KBCN (space group Ima2) was studied in r²SCAN+rVV10, where its crystal density equals 1.76 g/cm3, its cohesive energy E_c equals 5.14 eV/atom and its electronic density of states at the Fermi level N(E_F) equals 0.051 per eV per atom.

Within r2SCAN, SmRhO3 (space group Pnma) is found to have a crystal density of 8.44 g/cm3 and an E_hull (compound itself excluded from the hull) of -64 meV per atom.

Within r2SCAN, BCaNaO3 (space group P213) is found to have a crystal density of 2.33 g/cm3 and a cohesive energy E_c of 5.69 eV/atom.

Within r²SCAN+rVV10, MgRuGe (space group I4mm) is found to have a crystal density of 7.29 g/cm3, an E_hull (compound itself excluded from the hull) of 30 meV per atom, a cohesive energy E_c of 4.52 eV/atom and an electronic density of states at the Fermi level N(E_F) of 0.10 per eV per atom.